DFT results

Crystal & Symmetry & Case & Method & Remark & Result \\
\hline
Pb₂HgSnS₄ & Pmm2 & - & DFT (r2SCAN) & doubtful & refractive index at 589 nm 4.266 \\
Ni₅Si & C2/m & - & DFT-PBEsol & - & energy of formation -0.3 eV/atom \\
Pd₃SeS₅ & R3 & biaxially strained by +2% in the (0001) plane, cell otherwise fixed & optB88-vdW & - & density of states within about 0.2 eV of the Fermi level 0.351 states/eV per atom \\
PbSnZnSe₃ & I4mm & - & DFT (r2SCAN) & - & volume 26 Å³/atom \\
RuFeP₄ & P2/m & (001) in-plane biaxial strain of -1% & hybrid DFT (HSE06) & - & longest distance from Fe to its first shell of neighbours 2.248 Å; strain normal to the (001) plane 0.298 % \\
Co₄FePtNi₁₂ & P1̄ & +2% [100] uniaxial strain & DFT-PBEsol & - & volume 11 Å³/atom \\
monoclinic carbon tetrabromide & - & at a pressure of 8 GPa & DFT (LDA) & - & theoretical band gap 2.1 eV \\
CoIrGe₂ & P2₁ & +1.6% [001] uniaxial strain & DFT (r2SCAN) & - & density of states within about 0.2 eV of the Fermi level 0.335 states/eV per atom; energy relative to the unstrained cell 0.784 meV/atom; uniaxial stress, positive in tension 1.179 GPa \\